{"formula": "hexagonal LaAu5", "sg": "#191", "xc": "r2SCAN meta-GGA", "plasma frequency [eV]": 5.08, "rms Fermi velocity [×10⁵ m/s]": 7.44, "resistivity times mean free path [×10⁻¹⁶ Ω m²]": 15.5, "lowest plasma frequency [eV]": 3.75, "highest plasma frequency [eV]": 7.01, "resistivity times mean free path along best axis [×10⁻¹⁶ Ω m²]": 8.77}
{"formula": "HfCuSn2", "sg": "P4/nmm", "xc": "r2SCAN meta-GGA", "resistivity times mean free path along worst axis [×10⁻¹⁶ Ω m²]": 19.3}
{"formula": "Ba6Co6O16F", "sg": "Cm", "xc": "r2SCAN+U", "mean Bader charge (Ba) [e]": 1.62, "mean Bader charge (Co) [e]": 1.59, "mean Bader charge (O) [e]": -1.15, "mean Bader charge (F) [e]": -0.86}
{"formula": "HfAu2Zn8", "sg": "Immm", "xc": "r2SCAN meta-GGA", "shear modulus [GPa]": 31.0, "Young's modulus [GPa]": 83.8, "Poisson ratio": 0.35, "density [g/cm³]": 10.4, "hydrostatic bulk modulus [GPa]": 94.7, "universal anisotropy index": 2.5}
{"formula": "La2AgAl3", "sg": "P63/mmc", "xc": "r2SCAN meta-GGA", "elastic constant (C11) [GPa]": 135, "elastic constant (C12) [GPa]": 43.0, "elastic constant (C13) [GPa]": 42.9, "elastic constant (C33) [GPa]": 123, "elastic constant (C44) [GPa]": 40.6}
{"formula": "trigonal Ba3Te2Se", "sg": "#164", "xc": "r2SCAN+rVV10", "bulk over shear modulus": 1.74, "longitudinal sound speed [km/s]": 3.48, "transverse sound speed [km/s]": 1.99, "mean sound speed [km/s]": 2.21, "Debye temperature [K]": 191, "minimum lattice thermal conductivity [W/(m K)]": 0.35}
{"formula": "monoclinic RbLaPd2H6", "sg": "#15", "xc": "r2SCAN+SOC", "valence spin splitting [meV]": 0.00, "valence spin splitting coefficient α [eV Å]": 0.00, "conduction spin splitting [meV]": 0.00, "conduction spin splitting coefficient α [eV Å]": 0.00}
{"formula": "orthorhombic Mg2MnRuAs2", "sg": "#72", "xc": "r2SCAN meta-GGA", "mean Bader charge (Mg) [e]": 1.60, "mean Bader charge (Mn) [e]": 0.48, "mean Bader charge (Ru) [e]": -0.77, "mean Bader charge (As) [e]": -1.46}
{"formula": "Ca2Pt3ZnGa4", "sg": "P-4m2", "xc": "r2SCAN meta-GGA", "remark": "metallic, and in good metals electrons carry most of the heat", "bulk over shear modulus": 4.20, "longitudinal sound speed [km/s]": 3.87, "transverse sound speed [km/s]": 1.64, "mean sound speed [km/s]": 1.86, "Debye temperature [K]": 208, "minimum lattice thermal conductivity [W/(m K)]": 0.56}
{"formula": "trigonal LiTl3Mn2Br9", "sg": "#164", "xc": "r2SCAN+U+rVV10", "formation energy [eV per atom]": -1.08}
{"formula": "rhombohedral K3Tl4InBr8", "sg": "#166", "xc": "r2SCAN+rVV10", "quadrupole coupling size (In) [MHz]": 3.40, "highest NQR line (In) [MHz]": 0.567}
{"formula": "orthorhombic TiAlGe", "sg": "#63", "xc": "r2SCAN meta-GGA", "unscreened plasma energy of free electrons [eV]": 4.31, "least unscreened plasma energy over polarisations [eV]": 3.49, "lowest plasmon [eV]": 17.71, "sunlight absorbed by an opaque piece [%]": 45, "daylight through a 10 nm film [%]": 17, "width of hyperbolic range [eV]": 0.00}